AlRh(111) surface (space group Pm-3m), outer planes as cut: Rh/Al/Rh/Al at depths of 0.0/0.9/1.7/2.6 Å by RPBE//rev-vdW-DF2 (remark: not checked against measurements) → vacuum work function 4.5 eV
pristine W(110), reaction [C3H9O3Si]* + HfCl4 → Cl* + [C3H9O3Si]HfCl3* at a full inhibitor layer of trimethoxy(phenyl)silane (bound by SiPh(OMe)3 → SiC9H13O3* + ½ H2; 1.3 per nm²), slab cell with a surface area of 1.48 nm² by r²SCAN+rVV10 (remark: not checked against measurements; a lower path may exist; the top may be a constrained point on the way into the layer) → E_TS relative to the separated reactants -0.89 eV
intermediate of the gas-phase ligand exchange Ni(CH2CHCH2)Cp + AlH3 → NiHCp + AlH2(CH2CHCH2), in the singlet state, with the new bonds and those yet to be cleaved by r²SCAN-D4//ωB97X-D3(BJ) (remark: not checked against measurements) → enthalpy change from the free reactants at 298 K -102.2 kJ mol⁻¹
reaction CHNH* → CH* + NH* on Mo/Si-terminated tetragonal MoSi2(110) by rev-vdW-DF2 (remark: not checked against measurements) → reaction energy with each species adsorbed separately -1.01 eV
Cl_O defect in a-In-Ga-Zn-O with a cation ratio of In:Ga:Zn = 1:4:1, Fermi energy at the conduction band edge, ½Cl2 and ½O2 reference states, O site formerly bound to Ga (1.91 Å), Zn (1.92 Å), In (2.44 Å) by HSE06 (relaxed in HSE06) (remark: a learned potential made the glass; not checked against measurements; one site in one model) → charged-state formation energy (q = +1) 1.38 eV
IrCl(CO)3 adsorbed on Al/Ir-terminated IrAl(110) by optB88-vdW//rev-vdW-DF2 (remark: the same calculation in rev-vdW-DF2 missed its lab check; some starts fell apart, so it may be short-lived) → energy of adsorption (negative = exothermic) -2.91 eV, formation energy referenced to solid Ir and gas-phase CH4, H2O, HCl and H2 3.01 eV
Al2O3/GaN(0001) interface, Al atom (bonded to 3 O at 1.68 to 1.73 Å; 2.0 Å from the defect's centre; 4.6 Å into the amorphous Al2O3 from the interface at the Ga face (0001) of GaN) at an O vacancy (charge +2; 4.8 Å into the amorphous Al2O3 from the interface at the Ga face (0001) of GaN) in a stack by HSE (remark: one small model of the interface; the glass has partly ordered; includes a wider rearrangement of the stack) → q_Al (IAO, ground state) 1.46 e
wurtzite-structure GaN containing 4.17 at.% calcium and 2.08 at.% niobium relative to total cations, cell and ions relaxed to zero stress, single Ga45Ca2NbN48 SQS cell by r²SCAN+rVV10 → crystallographic density 5.945 g/cc, effective polar optical phonon frequency in the plane normal to c 540 cm⁻¹, c-axis effective polar phonon wavenumber 513 cm⁻¹
lanthanum- and silicon-doped Pca2_1 Hf0.5Zr0.5O2 with the two dopants on 6.25% and 3.12% of the cation sites respectively and 1.56% of the O sites vacant for charge compensation, stress-free, single Zr15Hf14La2SiO63 special quasirandom structure, collective polarization reversal through the nonpolar tetragonal intermediate by HSE06 on r²SCAN+rVV10 geometries (remark: includes an atom's hop to another site) → calculated bandgap (at the transition state) 5.5 eV
vitreous InGaZnO4, reaction In-O + H2O → In-OH + H-O of one molecule with one In-O bond, at one 2.09 Å bond picked as typical, with the attacked In bonded to 5 O, and the leaving O to 1 Ga, 1 Zn and 1 In at angles of 102° and 137° to the bond, at the transition state by r²SCAN+rVV10 (remark: a learned potential made the glass; other bonds change too; the attacked bond doesn't fully break) → In–O distance for the scissile bond (attacked to departing atom) 2.28 Å, distance between the attacked In and the O of the molecule 2.73 Å, d(O_molecule–H_transferred) 1.51 Å, O(leaving)–H(transferred) distance 1.01 Å
gas-phase electron-impact dissociative ionization e + GeCl2Br → GeCl2⁺ + Br + 2e by ωB97M-V//ωB97X-D3(BJ) (remark: not checked against measurements) → 0 K thermochemical threshold energy 11.39 eV
dissociative electron attachment to gas-phase CHF2CF2CHF2 yielding F⁻ and CHF2CF2CHF, parent molecule: 1,1,2,2,3,3-hexafluoropropane by r²SCAN-D4//ωB97X-D3(BJ) (remark: not checked against measurements) → 0 K thermochemical threshold energy 1.55 eV
SiH2(NMe2)2 adsorbed on α-cristobalite SiO2(101) with 4.9 single silanols per nm², coverage 0.61 per nm², intact by r²SCAN+rVV10 (remark: this method missed its lab check) → adsorption energy, defined as E(adsorbate/surface) − E(surface) − E(free adsorbate) -0.93 eV
the reaction N(CH3)2* + H2O* → HN(CH3)2* + OH* on Mo(110) by RPBE//rev-vdW-DF2 (remark: not checked against measurements) → reaction energy with each species adsorbed separately -0.69 eV
the C54 TiSi2(001) / 3.4 O atoms per nm² / C54 TiSi2(001) junction, listed from the bottom up, close-packed rows parallel, with a the shortest axis and c the longest by r²SCAN + Landauer transport (remark: this method missed its lab check on sharp joins of pure metals; an idealized interface) → specific resistance 1.21 fΩ m², mean electron reflectance 39.4 %, Landauer conductance per unit cross-sectional area 0.3262 ×10¹⁵ S/m²
short-circuited W(110)/Pca2_1-Hf0.5Zr0.5O2(001)/W(110) heterostructure, 8 cation planes thick, ordered alloy, bcc W strained to fit the film, abrupt single-domain model, polarization counted from cubic fluorite, with 1/2 O removed for each outermost cation at its top interface by spin-polarized r²SCAN+rVV10 on geometries relaxed without spin (remark: not checked against measurements) → energy per unit area for upward polarization relative to downward 0.22 J m-2
2H-MoSe2 (P63/mmc) doped on the Mo site to Ta/(Ta + Mo) = 12.5% (2.0×10²¹ cm⁻³), bulk layered compound, periodic impurities in the neutral charge state, lattice vectors from r2SCAN+rVV10 before doping, SOC off by r²SCAN on r²SCAN+rVV10 geometries (remark: the same calculation in HSE06 missed its lab check) → plasma effective mass of holes (undoped host, rigid bands, same carrier density) 1.05 m_0, bare plasma frequency ω_p of the pristine host under rigid-band p-type doping to the same carrier density 1.63 eV
[SbCl2(OH)(H2O)] (solvent: water), see-saw coordination, S = 0 state by B3LYP-D4/C-PCM with no outer waters → r(O–H) for the most positive H 0.972 Å, zero point energy E_ZP 100.8 kJ mol⁻¹, coordination number of antimony 4
Si dangling bond backed by two Si and one Ge near the SiO2/Si0.5Ge0.5(001) interface, with the Si0.5Ge0.5 strained to Si, 0.8 Å into the Si0.5Ge0.5 from interface 2, total charge 0, reaction: Si• + HF → Si-F + H by HISS + transition-state theory with a kT/h prefactor (remark: one path at one site in one model; the bonds that change differ from those named; the released atom ends up bonded, not free; not checked against measurements) → base-10 logarithm of the zero-point-corrected forward rate in s⁻¹ at 125 °C -3.7, base-10 logarithm of the zero-point-corrected forward rate in s⁻¹ at 400 °C 3.3, log10(k_rev/s⁻¹) with zero-point energy correction at 125 °C -13.4, log10(k_rev/s⁻¹) with zero-point energy correction at 400 °C -2.4
pristine (110) facet of rutile-type SnO2, surface Sn atom (bonded to 5 O, and to Cl of the adsorbate; 1.3 Å below the adsorbate-free surface's top heavy atom; one of 2 alike) beside the adsorbed product of the step MoO2Cl2 → MoO2Cl* + Cl*, θ = 0.78 nm⁻² by r²SCAN ΔSCF on r²SCAN+rVV10 geometries (remark: its lab check passed, but had no case like this; its calibration, in a metal, may not carry over; the product may have lower forms) → Sn 3d5/2 BE (vs. E_vac of the adsorbate-free surface, one-point calibration to experiment) 493.20 eV
FCC Au symmetric tilt GB (Σ = 51, GB plane (117), misorientation axis [1-10]) by r²SCAN (remark: not checked against measurements) → work of separation (W_sep) 1.72 J m-2
gas-phase addition reaction of WOCl4 with HI giving W(OH)Cl4I by transition-state theory with Eckart tunneling on ωB97M-V//ωB97X-D3(BJ) (remark: not checked against measurements; may be far slower at low pressure) → log10 of the fraction of collisions leading to reaction at 100 °C (high-pressure limit) -18.8, log10 of the fraction of collisions leading to reaction at 200 °C (high-pressure limit) -15.7, log10 of the fraction of collisions leading to reaction at 300 °C (high-pressure limit) -13.7, log10 of the fraction of collisions leading to reaction at 400 °C (high-pressure limit) -12.2
diamond cubic Si, B_{Si}–S_{Si} complex, charge 0, C3v symmetry, atom: the defect's B, with 3 Si as neighbours by r²SCAN → largest eigenvalue of the on-site force-constant matrix (all other atoms held fixed) 16.8 eV/Å², self-force constant along the middle principal axis with the rest of the lattice frozen 16.3 eV/Å², on-site force constant along the softest direction (all other atoms fixed) 3.98 eV/Å²
4H-SiC (space group P63mc), F on C's site next to a vacancy of C, 4H polytype, charge 0, spin 1/2, on the quasi-cubic site of C and the quasi-cubic site of C, about C1 symmetry, nucleus: Si with 3 C at 1.88 to 1.96 Å and 1 Si at 2.43 Å, 2.96 Å from the atom with the most spin by HSE (remark: the isotropic part lacks core polarization) → ²⁹Si A-tensor principal component of least magnitude -52.3 MHz, intermediate-magnitude principal value of the ²⁹Si hyperfine tensor -52.9 MHz, largest-magnitude principal component of A(²⁹Si) -62.0 MHz
tetragonal (P42/nmc) HfO2 with Al on 6.25% of the cation sites, Ti on 3.12% of the cation sites and compensating vacancies on 1.56% of the O sites, stress-free, one quasi-random Hf29Al2TiO63 cell by GGA-PBEsol (remark: not checked against measurements; the tetragonal cell is distorted, and is tetragonal only on average) → ε_∞ (mean) 5.06
H⁻ formation from gaseous BH2(CF3) by electron-induced ion-pair dissociation, leaving BH(CF3)⁺ by ωB97M-V//ωB97X-D3(BJ) (remark: not checked against measurements) → 0 K thermochemical threshold energy 12.61 eV
thermal-mode ALD of WSi2, step 1 WF6, step 2 SiH4, step 3 H2, on the Si-terminated tetragonal WSi2(112) growth surface, doses: 10 Pa for 2 s then 100 Pa for 10 s then 100 Pa for 10 s, with 5 s purges by a mean-field microkinetic model on optB88-vdW//rev-vdW-DF2 (worse than guessing on published processes) (remark: this model missed its lab check; some by-products' volatility is assumed; saturation is unsure, as dense layers rebuild the surface; no growth of WSi2; that may be false, as this functional puts deposition too far uphill) → net areal density of Si atoms added per cycle at 100 °C 0.00 atoms/nm², net areal density of W atoms added per cycle at 100 °C 0.00 atoms/nm², net areal density of Si atoms added per cycle at 200 °C 0.00 atoms/nm², net areal density of W atoms added per cycle at 200 °C 0.028 atoms/nm²
polar o-Hf0.5Zr0.5O2 with 12.5% of the cations replaced by Sm and 3.12% of the O sites left vacant as compensation, σ = 0, Hf14Zr14Sm4O62 SQS (one configuration), monodomain, direction 1 = longest axis, direction 3 = +P defined from the fluorite structure by r²SCAN+rVV10 (remark: the polar phase is strongly distorted; functionals disagree widely) → clamped-ion piezoelectric constant e33 0.41 C/m2, internal-relaxation part of the piezoelectric stress coefficient e33 -0.33 C/m2
fcc Ag, point defect Re_{Ag} by r²SCAN (remark: the same calculation in PBEsol missed its lab check) → elastic dipole P, with P_ij = P δ_ij (positive for expansion of the host) -1.2 eV
a-In–Ga–Zn–O with cation ratio In:Ga:Zn = 3:1:1, O atom (bonded to 3 In; to 4 In without the defect; 2.91 Å from the defect) at interstitial H (charge -1; as H on metal; nearest metals In at 2.0 Å, In at 2.0 Å, In at 2.8 Å, In at 2.9 Å and In at 3.0 Å) by HSE06 on r²SCAN geometries (remark: such values missed their lab check; a learned potential made the glass; usually not the lowest form at this charge; includes a lasting rearrangement of the glass) → ¹⁷O quadrupolar coupling constant C_Q 6.60 MHz
carbon outdiffusion at the rhodium (110) surface, from the preferred subsurface site in the top 2.15 Å to the preferred adsorption site, at 1.6 C atoms per nm² by r²SCAN+rVV10 + harmonic transition-state theory on rescaled rev-vdW-DF2 geometries and vibrations → decadic logarithm of the 200 °C rate coefficient in s⁻¹ 10.8, decadic logarithm of the 300 °C rate coefficient in s⁻¹ 11.2, decadic logarithm of the 400 °C rate coefficient in s⁻¹ 11.5
CoCl2* + B* → CoCl* + BCl* step on the (0001) surface of Co by r²SCAN+rVV10//rev-vdW-DF2 (remark: the same calculation in rev-vdW-DF2 missed its lab check; the saddle is only one stage's, and another may be higher; a lower path, on which other bonds change too, may exist; DFT didn't follow the whole path) → E_act vs. separately adsorbed reactants 0.34 eV